cubic MnFeNiGa (110) surface (F-43m), 4.0 Å film by DFT-PBEsol => net spin moment 1.60 μB per atom